1. clean W(110) surface, reaction [CH3O3S]* + Mo(CO)6 → [CH3O3S]Mo(CO)5* + CO at a full inhibitor layer of methanesulfonic acid (bound by MeSO3H → CH3SO3* + ½ H2; 6.1 per nm²), less one molecule per cell,, 1.48 nm² supercell, gas pressure 10 Pa: transition-state theory on r2SCAN+rVV10 (remark: not checked against measurements; with estimated vibrations) log10 of the site-normalized net reaction rate in s⁻¹ at 150 °C, with competing channels neglected -13.6, log10 of the site-normalized net reaction rate in s⁻¹ at 250 °C, with competing channels neglected -11.5, log10 of the site-normalized net reaction rate in s⁻¹ at 350 °C, with competing channels neglected -10.0
2. gaseous InF3(PMe3)⁻, doublet, anion of: trifluoro(trimethylphosphine)indium: ωB97X-D3(BJ) center-to-ligand d_min(In–F) 2.085 Å, max. central atom-ligand distance d(In-F) 2.097 Å, distance between In and P 2.683 Å, smallest F–In–F bond angle 114 °, widest F–In–F angle 116 °, minimum bond angle θ(F–In–P) 75 °
3. amorphous InGaZnO₄, O atom (bonded to 3 In and 1 Ga; 3.04 Å from the defect) at interstitial H (charge +1; as a hydroxyl; nearest metals In at 2.4 Å, In at 2.6 Å, Ga at 2.9 Å, In at 3.0 Å and Ga at 3.1 Å): LAK on r2SCAN geometries (remark: such values missed their lab check; a learned potential made the glass) ¹⁷O quadrupolar coupling constant C_Q 1.82 MHz
4. dissociation of adsorbed cyclo[C(CHCH₂)CHCHCHCH] into cyclo[C(CHCH)CHCHCHCH]* and H* on Ru(101̄1): r2SCAN+rVV10//rev-vdW-DF2 (remark: the same calculation in rev-vdW-DF2 missed its lab check) activation energy from the adsorbed reactant 0.43 eV
5. partially I-substituted Si(100)-(2×1):H (one H per dimer atom, 0.8 H nm⁻² exchanged for I), in-plane supercell area: 1.18 nm2: RPBE//r2SCAN+rVV10 (remark: r2SCAN+rVV10 missed its lab check on level shifts) shift of the vacuum level from the unmodified surface, relative to the potential deep in the slab 0.18 eV
6. amorphous Ga₂O₃, Ga atom (bonded to 4 O; 3.73 Å from the defect) at interstitial H (charge +1; as a hydroxyl; nearest metals Ga at 2.4 Å, Ga at 2.5 Å, Ga at 2.6 Å, Ga at 2.7 Å and Ga at 3.2 Å): DFT (r2SCAN) (remark: such values missed their lab check; a learned potential made the glass) gallium-71 quadrupolar coupling C_Q -15.7 MHz, η (EFG) 0.48
7. Hf (P6₃/mmc, #194), Co_Hf: DFT (r2SCAN) (remark: not checked against measurements) solution energy of Co relative to bulk Co 0.86 eV
8. a-In–Ga–Zn–O with cation ratio In:Ga:Zn = 1:1:2, Zn atom (bonded to 4 O; 2.10 Å from the defect) at an O vacancy (charge +2; the missing O was bonded to 1 Ga and 2 Zn; nearest metals Zn at 1.9 Å, Zn at 2.1 Å, Ga at 2.6 Å, Ga at 3.1 Å and Zn at 3.2 Å): LAK on r2SCAN geometries (remark: such values missed their lab check; a learned potential made the glass) ⁶⁷Zn quadrupolar coupling constant C_Q -21.7 MHz
9. amorphous In-Ga-Zn oxide (In:Ga:Zn = 3:1:2), Zn atom (bonded to 4 O; 3.67 Å from the defect) at interstitial H (charge -1; as a hydroxyl; nearest metals Zn at 2.4 Å, Zn at 2.4 Å, Zn at 2.5 Å, In at 2.8 Å and In at 2.9 Å): DFT (r2SCAN) (remark: such values missed their lab check; a learned potential made the glass; metals trap two of the electrons, and in HSE06 such forms are almost never as stable as charge +1; the sign means little, as η is near 1) ⁶⁷Zn quadrupolar coupling constant C_Q -9.0 MHz, η (EFG) 0.94
10. Ge(111), with one Cl on each top Ge atom, etch step (*Ge)3GeCl + H2O(g) + H2O(g) → (*Ge)3Ge(OH) + HCl(g) + H2O(g) (H2O replacing Cl, with a second H2O as the proton's relay), 1.25 nm² cell: r2SCAN+rVV10 zero-point energy correction to the barrier relative to the adsorbed reactant -0.03 eV, ZPE correction to the transition-state energy relative to the separated reactants 0.09 eV, ZPE correction to the coadsorption energy of both molecules before reaction 0.12 eV, vibrational zero-point energy of the separated products relative to that of the separated reactants -0.06 eV
11. PtAl (P213), free-standing 1.46 nm diameter [111] nanowire, 98 atoms per repeat, as Al49Pt49: PBEsol on rescaled r2SCAN geometries DOS at EF 0.408 states/(eV atom)
12. NbPSe (Immm, #71), structure optimized with r2SCAN, axes chosen so that c > b > a: r2SCAN+SOC + Boltzmann transport with a constant mean free path (remark: not checked against measurements) orbital magnetoresistance with the field perpendicular to the current (three-axis average, field × mean free path = 100 T nm) 1.4 %, orbital magnetoresistance with the field perpendicular to the current (three-axis average, field × mean free path = 1000 T nm) 48 %, longitudinal orbital MR (three-axis average, field × mean free path = 100 T nm) 0.24 %, longitudinal orbital MR (three-axis average, field × mean free path = 1000 T nm) 6.9 %
13. gas-phase dissociative ionization e⁻ + SiMeCl2 → SiMeCl⁺ + Cl + 2 e⁻: CCSD(T)//ωB97X-D3(BJ) (remark: not checked against measurements) thermochemical threshold at 0 K 11.92 eV
14. amorphous In₂O₃, In atom (bonded to 5 O; to 6 O without the defect; 2.59 Å from the defect) at an O vacancy (charge +2; the missing O was bonded to 4 In; nearest metals In at 2.5 Å, In at 2.6 Å, In at 2.6 Å, In at 2.8 Å and In at 3.3 Å): DFT (r2SCAN) (remark: not checked against measurements; a learned potential made the glass; without the cell's charged background, about 0.2 eV higher per unit of positive charge; with the core hole its sign may differ) initial-state ΔBE(In 1s) vs. the In mean in the defect-free film -0.11 eV, initial-state In 1s core-level binding energy shift relative to the same atom in the defect-free structure 0.08 eV
15. a-In–Ga–Zn–O with cation ratio In:Ga:Zn = 2:1:2, Zn atom (neighbours O at 1.91, 1.92, 1.95 and 1.98 Å; nearest metal Zn at 2.81 Å; 2.4 Å from the defect) at interstitial H (charge +1; as a hydroxyl; nearest metals Zn at 2.4 Å, In at 2.5 Å, Ga at 2.5 Å, Ga at 2.5 Å and Zn at 2.6 Å): LAK ΔSCF on r2SCAN geometries (remark: not checked against measurements; a learned potential made the glass; without the cell's charged background, about 0.2 eV higher per unit of positive charge) XPS chemical shift ΔEb of the Zn 2p level relative to its mean in the defect-free film 0.01 eV
16. o-HfO₂ (Pca2₁, #29), Si_Hf, charge -1, spin 1/2, about C1 symmetry, nucleus: O with 3 Hf at 2.06 to 2.12 Å, 2.79 Å from the atom with the most spin: PBEsol on HSE06 geometries (remark: the electron may be partly the host's own) ¹⁷O isotropic hyperfine coupling constant -21.8 MHz, electron–nuclear dipolar coupling constant T for ¹⁷O (A∥ = A_iso + 2T) -3.26 MHz, CQ(¹⁷O) 1.35 MHz, local spin population from Voronoi analysis 0.040 electrons
17. single Si vacancy in the near-interface region of HfO₂ on (001)-oriented Si, 1.7 Å inside the Si from Si/HfO₂ interface 1 (top (001) face of Si), site with 4 bonds to Si: hybrid DFT (HSE06) (remark: one site in one model; a metastable level; not converged with the cell's size; this method missed its lab check) thermodynamic charge-state transition energy (0/-1) from the top of the silicon valence band 0.66 eV, E_CBM(Si) − ε(0/-1) 0.47 eV, thermodynamic transition level ε(0/-1) relative to the valence band maximum of amorphous HfO₂ 2.85 eV, Ec − E(0/-1), amorphous HfO₂ 2.70 eV
18. the reaction CH3N(C)CHCN(CH)CH3* + O* → CH3N(C)CHCN(C)CH3* + OH* on Co(0001): RPBE//rev-vdW-DF2 (remark: not checked against measurements) reaction energy with each species adsorbed separately -0.05 eV
19. single gas-phase pair of neutral Fe and Cu atoms, ΔE = E_pair − ΣE_atom, lowest electronic state identified: scalar-relativistic ωB97M-V (remark: not checked against measurements) interaction energy at a separation of 0.6 Å 616.7 eV, interaction energy at a separation of 0.7 Å 347.7 eV, interaction energy at a separation of 0.8 Å 207.5 eV, interaction energy at a separation of 0.9 Å 126.9 eV, interaction energy at a separation of 1 Å 77.77 eV, interaction energy at a separation of 1.1 Å 48.02 eV
20. gas-phase dissociative ionization e⁻ + AlMeBr → AlMe⁺ + Br + 2 e⁻: CCSD(T)//ωB97X-D3(BJ) (remark: not checked against measurements) thermochemical threshold at 0 K 10.71 eV
21. oxygen vacancy with incorporated fluorine near the interface of amorphous SiO₂ on amorphous InGaZnO₄, model 2, at a depth of 1.7 Å in amorphous SiO₂ from interface 1: hybrid DFT (HSE06) (remark: one site in one model; includes a wider rearrangement of the stack; a nearby site is lower; a lower state of another sort isn't counted; not checked against measurements) energy required to remove the F atom to a free atom, with the Fermi level at the VBM of amorphous InGaZnO₄ 3.95 eV, binding energy of F relative to a free F atom (positive if bound), Fermi level at midgap of amorphous InGaZnO₄ 5.26 eV
22. aluminum replacing ruthenium at an asymmetric Σ27 (1 4̄ 1)/(1̄1 4̄ 5) grain boundary with 35.4° misorientation in CsCl-structured RuAl, lowest-energy configuration found, 1.77 antisites/nm²: DFT-PBEsol (remark: not checked against measurements) average ΔE_seg per antisite with respect to substitution in bulk RuAl (negative values favor segregation) -1.23 eV
23. GaAs (F4̄3m, #216), Ga-core undissociated 60° dislocation with C on the As site,, Burgers vector 1/2⟨110⟩, line along ⟨110⟩, glide plane (111), core structure: glide set, with a 5/7 ring and a single period, one defect per 16.0 Å of line: DFT (r2SCAN) (remark: this method missed its lab check in Si; includes the potential of a charged line, which depends on the cell) binding energy to the dislocation in charge state -1 (positive = attractive) 0.69 eV
24. gas-phase reaction Al(CH3CH(CH3)O)(CH3)2 + Si(OCH3)(OSiH3)3 → Al(OSi(OSiH3)3)(CH3)2 + CH3CH(CH3)OCH3, second reactant: a molecular model of a methoxy group; surface modeled: silica: transition-state theory with Eckart tunneling on PW6B95-D3(BJ)//ωB97X-D3(BJ) (remark: not checked against measurements) log10 k at 100 °C (high-pressure limit, k in cm³ molecule⁻¹ s⁻¹) -34.0, log10 k at 200 °C (high-pressure limit, k in cm³ molecule⁻¹ s⁻¹) -30.6, log10 k at 300 °C (high-pressure limit, k in cm³ molecule⁻¹ s⁻¹) -28.4, log10 k at 400 °C (high-pressure limit, k in cm³ molecule⁻¹ s⁻¹) -26.7
25. bare CoO(100), ligand transfer O* + SF4 → O-SF3* + F*, which hands F to a top Co atom (originally bonded to 5 O), 1.42 nm² cell: rev-vdW-DF2//r2SCAN+rVV10 (remark: not checked against measurements; a higher saddle may lie on the way) saddle-point energy relative to the separated reactants -0.82 eV, reverse activation energy 0.44 eV
26. SiF₄ on δ-Ni₂Si(100), Ni-terminated, in the b < a < c axis setting: RPBE//rev-vdW-DF2 (remark: the same calculation in rev-vdW-DF2 missed its lab check) surface binding energy of the adsorbate, Eb (negative if bound) 0.12 eV, E_f [HF(g)/SiH₄(g)/H₂(g) reference] -4.51 eV
27. gaseous Rh(NH2)2⁻, triplet, anion of: diamidorhodium: ωB97X-D3(BJ) (remark: a ground state's spin is unsure) energy of zero-point vibrations 1.269 eV, highest harmonic frequency 3623 cm⁻¹
28. CoCl₂ (bulk) (R-3m), etch reaction CoCl2(s) + H(Me2amd)(g) → CoCl(Me2amd)(g) + HCl(g) (Me2amd = N,N'-dimethylacetamidinate): ωB97M-V//r2SCAN+rVV10 (remark: only r2SCAN+rVV10 has a lab check's verdict) overall reaction energy, normalised to the number of atoms removed 2.50 eV
29. wurtzite-structure Al₀.₆₇Sc₀.₃₃N containing 8.33 at.% zinc and 8.33 at.% hafnium relative to total cations, stress-free, Al₂₄Sc₁₆Hf₄Zn₄N₄₈ SQS supercell, one configuration: DFT (LDA) static dielectric tensor component ε11 = ε22 at constant strain (3 ∥ c) 10.54, static relative permittivity εr along c at constant strain 19.23
30. bare Mo(110), reaction [C5H4N]* + Hf(NMe2)4 → NMe2* + [C5H4N]Hf(NMe2)3* (Hf(NMe2)4 = tetrakis(dimethylamido)hafnium) at a full inhibitor layer of pyridine (bound by pyridine → C5H4N* + ½ H2; 4.6 per nm²), less one molecule per cell,, 1.54 nm² cell, gas at 10 Pa: transition-state theory on optB88-vdW//r2SCAN+rVV10 (remark: not checked against measurements; from a constrained structure, not a true saddle; the product can fall back, so it assumes a further step that takes 1 s; with estimated vibrations) log10 of the site-normalized net reaction rate in s⁻¹ at 150 °C, with competing channels neglected -15.5, log10 of the site-normalized net reaction rate in s⁻¹ at 250 °C, with competing channels neglected -16.2, log10 of the site-normalized net reaction rate in s⁻¹ at 350 °C, with competing channels neglected -16.7
31. reaction Rh(C2H4)2(Cp)* → Rh(cyclo[CCHCHCHCH])(C2H4)2* + H* on Rh(111): RPBE//rev-vdW-DF2 (remark: this method puts whole depositions too far uphill) reaction energy with each species adsorbed separately -0.91 eV
32. HfSiO4 (I41/amd), F on O's site next to a vacancy of O, in the lowest form on its migration path: hybrid DFT (HSE06) (remark: a rival form or path lies close; not checked against measurements) minimum principal component of the elastic dipole tensor, charge state +1, Fermi level at the valence band maximum (positive for expansion) -8.5 eV, intermediate principal double-force moment of the defect (elastic dipole, positive = expansive), charge +1, Fermi level at the top of the valence band -3.6 eV, maximum eigenvalue of the elastic dipole tensor Pij for q = +1 and EF = E_VBM (positive = expansive) -0.2 eV